Computed values

cubic O₃SrW | MS2 (remark: doubtful: it includes the strain energy of another functional's geometry) | formation energy: -2.4 eV atom⁻¹
GaN₄ScY₂ (Cm, #8) | r2SCAN | formation energy: -1.5 eV atom⁻¹
C₂CrTa₂ (R3̄m, #166), alternating spin-up and spin-down (0001) planes | PBEsol | net magnetization: 0.0 Bohr magnetons per atom
PtS₄Sn (P3m1, #156), (0001) biaxial strain, ε = +1.6% | r2SCAN+D3(BJ) (remark: doubtful) | harmonic average of the effective mass of holes over crystal directions: 1.493 m_e